Calculated properties

| compound | system | functional | remark | result |
|---|---|---|---|---|
| bare rutile SnO2(110) | ordered monolayer of the phosphonic acid C11H25O3P (R-PO(OH)2 → RPO3H* + H*, R = undecyl, H* on a surface anion) | rev-vdW-DF2 | not checked against measurements; sensitive to the slab's thickness; a small difference, which magnifies errors; at one density or more, a proton has passed between the heads, so the equation gives their average form; at one density or more, protons moved, so the layer isn't quite the equation's product | differential reaction energy per molecule from 2.33 to 3.11 molecules/nm² (negative = favorable) -3.0 eV |
| bare NiAl(110) | ordered monolayer of the alcohol C12H26O (R-OH → RO* + ½ H2, R = dodecyl) | optB88-vdW on rev-vdW-DF2 geometries | not checked against measurements; a small difference, which magnifies errors | differential reaction energy per molecule from 3.46 to 4.33 molecules/nm² (negative = favorable) -3.0 eV |
| (111) face of bare rhodium | ordered monolayer of the phosphonic acid C6H7O3P (R-PO(OH)2 → RPO3H* + ½ H2, R = phenyl) | rev-vdW-DF2 | not checked against measurements; a small difference, which magnifies errors | differential reaction energy per molecule from 3.22 to 4.02 molecules/nm² (negative = favorable) -2.3 eV; differential reaction energy per molecule from 4.02 to 4.60 molecules/nm² (negative = favorable) -1.0 eV |
| bare (100)-oriented MgO surface | ordered monolayer of the amine C6H7N (R-NH2 → RNH2*, R = phenyl) | r2SCAN+rVV10 on rev-vdW-DF2 geometries | not checked against measurements; a small difference, which magnifies errors; at one density or more, not every molecule is bonded to the surface | differential reaction energy per molecule from 3.79 to 4.55 molecules/nm² (negative = favorable) -0.8 eV |
| adsorbate-free monoclinic ZrO2(001) surface | ordered monolayer of the thiol C10H5F17S (R-SH → RS* + H*, R = 1H,1H,2H,2H-perfluorodecyl, H* on a surface anion) | BEEF-vdW on rev-vdW-DF2 geometries | not checked against measurements; the surface may rebuild to a lower form; a small difference, which magnifies errors; at one density or more, includes a rearrangement of the surface | differential reaction energy per molecule from 1.86 to 2.48 molecules/nm² (negative = favorable) -2.1 eV; differential reaction energy per molecule from 2.48 to 3.73 molecules/nm² (negative = favorable) -1.3 eV |
| bare α-Al2O3(0001) slab | ordered monolayer of the carboxylic acid C8H8O2 (R-COOH → RCOO* + H*, R = benzyl, H* on a surface anion) | rev-vdW-DF2 | not checked against measurements; a small difference, which magnifies errors | differential reaction energy per molecule from 2.56 to 3.41 molecules/nm² (negative = favorable) -2.2 eV |
| bare wurtzite ZnO(10-10) | ordered monolayer of the alcohol C12H26O (R-OH → RO* + H*, R = dodecyl, H* on a surface anion) | BEEF-vdW on rev-vdW-DF2 geometries | not checked against measurements; a small difference, which magnifies errors; at one density or more, protons moved, so the layer isn't quite the equation's product | differential reaction energy per molecule from 2.98 to 3.98 molecules/nm² (negative = favorable) -2.2 eV; differential reaction energy per molecule from 3.98 to 4.47 molecules/nm² (negative = favorable) -1.4 eV |
| bare Ta(110) | ordered monolayer of the carboxylic acid C12H24O3 (R-COOH → RCOO* + ½ H2, R = 11-hydroxyundecyl) | BEEF-vdW on rev-vdW-DF2 geometries | not checked against measurements; a small difference, which magnifies errors; at one density or more, a carboxylate has bent over, and binds through its carbon too | differential reaction energy per molecule from 3.72 to 4.35 molecules/nm² (negative = favorable) -3.1 eV; differential reaction energy per molecule from 4.35 to 5.21 molecules/nm² (negative = favorable) -2.8 eV |
| pristine anatase TiO2(101) | ordered monolayer of the alcohol C10H5F17O (R-OH → RO* + H*, R = 1H,1H,2H,2H-perfluorodecyl, H* on a surface anion) | r2SCAN+rVV10 on rev-vdW-DF2 geometries | not checked against measurements; a small difference, which magnifies errors; at one density or more, protons moved, so the layer isn't quite the equation's product | differential reaction energy per molecule from 2.07 to 2.58 molecules/nm² (negative = favorable) -2.4 eV; differential reaction energy per molecule from 2.58 to 3.45 molecules/nm² (negative = favorable) -1.6 eV |
| (111) face of bare silver | ordered monolayer of the alkyne C8H6 (R-C≡CH → RCC* + ½ H2, R = phenyl) | BEEF-vdW on rev-vdW-DF2 geometries | not checked against measurements; a small difference, which magnifies errors | differential reaction energy per molecule from 3.47 to 3.97 molecules/nm² (negative = favorable) -0.2 eV; differential reaction energy per molecule from 3.97 to 4.63 molecules/nm² (negative = favorable) -0.5 eV |
| (0001) face of bare cobalt | ordered monolayer of the thiol C11H22S (R-SH → RS* + ½ H2, R = undec-10-enyl) | rev-vdW-DF2 | not checked against measurements; a small difference, which magnifies errors | differential reaction energy per molecule from 3.81 to 4.76 molecules/nm² (negative = favorable) -2.5 eV; differential reaction energy per molecule from 4.76 to 5.44 molecules/nm² (negative = favorable) -2.4 eV |
| bare (110)-oriented RuO2 surface | ordered monolayer of the phosphonic acid C8H19O3P (R-PO(OH)2 → RPO3H* + H*, R = octyl, H* on a surface anion) | r2SCAN+rVV10 on rev-vdW-DF2 geometries | not checked against measurements; r2SCAN+rVV10's magnetism here may be an artefact; a small difference, which magnifies errors; at one density or more, not every molecule is bonded to the surface; at one density or more, protons moved, so the layer isn't quite the equation's product; at one density or more, without spin, though the layer may be magnetic | differential reaction energy per molecule from 3.40 to 5.10 molecules/nm² (negative = favorable) -1.9 eV |
| bare CoSi2(111), ending in a Si-Co-Si trilayer | ordered monolayer of the carboxylic acid C9H18O2 (R-COOH → RCOO* + ½ H2, R = octyl) | rev-vdW-DF2 | not checked against measurements; a small difference, which magnifies errors | differential reaction energy per molecule from 3.28 to 4.10 molecules/nm² (negative = favorable) -3.0 eV |
| bare (10-10)-oriented AlN surface | ordered monolayer of the phosphonic acid C12H24F3O3P (R-PO(OH)2 → RPO3H* + H*, R = 12,12,12-trifluorododecyl, H* on a surface anion) | optB88-vdW on rev-vdW-DF2 geometries | not checked against measurements; a small difference, which magnifies errors; at one density or more, protons moved, so the layer isn't quite the equation's product | differential reaction energy per molecule from 2.59 to 3.24 molecules/nm² (negative = favorable) -8.9 eV |
| (110) face of bare copper | ordered monolayer of the carboxylic acid C5H10O2 (R-COOH → RCOO* + ½ H2, R = butyl) | rev-vdW-DF2 | not checked against measurements; a thicker slab binds a little more weakly; a small difference, which magnifies errors | differential reaction energy per molecule from 3.72 to 4.46 molecules/nm² (negative = favorable) -1.6 eV; differential reaction energy per molecule from 4.46 to 5.58 molecules/nm² (negative = favorable) -1.1 eV |
| bare Ir(111) | ordered monolayer of the phosphonic acid C11H26NO3P (R-PO(OH)2 → RPO3H* + ½ H2, R = 11-aminoundecyl) | BEEF-vdW on rev-vdW-DF2 geometries | not checked against measurements; a thicker slab probably binds a little more strongly; a small difference, which magnifies errors | differential reaction energy per molecule from 3.93 to 4.49 molecules/nm² (negative = favorable) -1.5 eV; differential reaction energy per molecule from 4.49 to 5.24 molecules/nm² (negative = favorable) 1.4 eV |
| bare (10-10)-oriented GaN surface | ordered monolayer of the carboxylic acid C13H26O2 (R-COOH → RCOO* + H*, R = dodecyl, H* on a surface anion) | optB88-vdW on rev-vdW-DF2 geometries | not checked against measurements; a small difference, which magnifies errors | differential reaction energy per molecule from 2.43 to 3.04 molecules/nm² (negative = favorable) -5.0 eV; differential reaction energy per molecule from 3.04 to 4.06 molecules/nm² (negative = favorable) -3.5 eV |
| bare Pt(111) | ordered monolayer of the phosphonic acid C12H24F3O3P (R-PO(OH)2 → RPO3H* + ½ H2, R = 12,12,12-trifluorododecyl) | rev-vdW-DF2 | not checked against measurements; a small difference, which magnifies errors | differential reaction energy per molecule from 3.75 to 4.28 molecules/nm² (negative = favorable) -1.6 eV |
| (0001) face of bare rhenium | ordered monolayer of the carboxylic acid C11H5F17O2 (R-COOH → RCOO* + ½ H2, R = 1H,1H,2H,2H-perfluorodecyl) | BEEF-vdW on rev-vdW-DF2 geometries | not checked against measurements; a small difference, which magnifies errors | differential reaction energy per molecule from 2.54 to 3.05 molecules/nm² (negative = favorable) -2.2 eV; differential reaction energy per molecule from 3.05 to 3.81 molecules/nm² (negative = favorable) -1.8 eV |